{"compound": "Nb5Ba2O9(0 0 1) slab", "space_group": "P4/mmm, tetragonal", "method": "RPBE", "adsorption energy of whole N2 in RPBE [eV]": -0.28}